[DFT (r2SCAN)] HZO [Pc], N_O–W_Hf complex, polar orthorhombic phase, alternating Hf and Zr (001) planes, +1 charge state, 3-fold coordinated O site, C1 symmetry: N-W bond distance at the defect site = 1.758 Å, total spin magnetic moment = 0 μ_B